Y2NiIn (P4/mmm) / HSE / DOS within ~0.2 eV of E_F: 0.401 states/eV per atom
(11-20) Ti2GaN surface (R3m, rhombohedral), 4.4 Å thick film / r²SCAN / DOS within ~0.2 eV of E_F: 0.463 states/eV per atom
(100) CaZnAl surface (Imm2, orthorhombic), 9.0 Å thick film / BLYP (remark: doubtful) / DOS within ~0.2 eV of E_F: 0.657 states/eV per atom
(001) Mn4CuS8 surface (F-43m, cubic), 4.6 Å thick film / GGA-PBEsol (remark: not the ground state) / DOS within ~0.2 eV of E_F: 0.602 states/eV per atom / spin polarisation in the vicinity of the Fermi level: -20.97 % / largest local magnetic moment (spin contribution): 1.288 μ_B